formula & symmetry & case & theory & remark & result & expt. \\
\hline
IrTeCl & P3m1 & - & DFT-LDA & without LO-TO splitting & ω$_{max}$(Γ) 227 1/cm & - \\
PbAu2ZnGa & P3m1 & - & HSE & - & mean atomic volume 22 Å³ per atom & - \\
HfScAu8Zn2 & P-1 & at 1.5 GPa & r²SCAN & without LO-TO splitting & ω$_{max}$(Γ) 235 1/cm & - \\
ordered Ta$_{0.5}$Nb$_{0.5}$MoP$_2$ & Pmm2 & - & HSE & - & elastic Debye temperature θ$_D$ 565.2 K & - \\
AlMn$_2$B$_2$ MAB phase & Cmmm & +3% biaxial strain parallel to (001) & PBEsol+DMFT & - & largest paramagnetic-state d-shell local moment at long times 0.550 Bohr magnetons; largest instantaneous d-shell magnetic moment 1.910 Bohr magnetons; quasiparticle mass enhancement 1/Z 1.681 & - \\
Rb$_2$SeCl$_4$Br$_2$ & I4/mmm & - & PBEsol+D3(BJ)-ATM & - & elastic constant C$_{33}$ 27.74 GPa; elastic constant C$_{44}$ 13.52 GPa; Poisson's ratio ν$_H$ in the Hill approximation 0.272; longitudinal sound velocity v$_l$ (polycrystalline) 2.945 km s⁻¹; v$_t$ (polycrystal) 1.649 km s⁻¹; elastic Debye temperature θ$_D$ 181.7 K & - \\
CdAs$_2$ & I4$_1$22 & - & GGA-PBEsol & - & elastic constant C$_{44}$ 31.63 GPa; Poisson's ratio ν$_H$ in the Hill approximation 0.305 & - \\
RbKS & F-43m & - & DD-RSH-CAM & - & calculated VBM–CBM gap 4.4 eV & - \\
ZnSr$_3$N$_2$O & P4/mmm & - & PET-OMAD-S (machine-learned potential) & - & mean atomic volume 18 Å³ per atom & - \\
Cu$_3$AsSe$_4$ & I-42m & - & PET-MAD-S 1.6 (machine-learned potential) & without LO-TO splitting & ω$_{max}$(Γ) 220 1/cm & - \\
AlScCs$_2$Te$_4$ & C2 & +3% biaxial strain parallel to (001) & DFT-LDA & - & strain energy 5.613 meV/atom; mean in-plane normal stress in the tension-positive convention 0.754 GPa & - \\
RhIr$_2$Fe & I-4m2 & at 6 gigapascals & GGA-PBEsol & - & total magnetic moment per atom 0.6 μB/atom & - \\
ordered In$_{0.5}$Ga$_{0.5}$Sb & Pmn2$_1$ & - & AK13 & - & calculated lowest direct bandgap 0.212 eV & In0.5Ga0.5Sb (alloy, F-43m): band gap = 0.43 eV \\
PdCs$_2$O$_2$ & Cmc2$_1$ & - & r²SCAN & without LO-TO splitting & ω$_{max}$(Γ) 498 1/cm & - \\
MoTa$_5$N$_6$ & P-6 & - & r²SCAN & - & calculated VBM–CBM gap 0.0 eV & - \\
AgCuTi$_4$Zr$_2$N$_2$ & I4/mmm & - & PET-MAD-S 1.6 (machine-learned potential) & - & ΔE$_f$ -0.8 eV/atom & - \\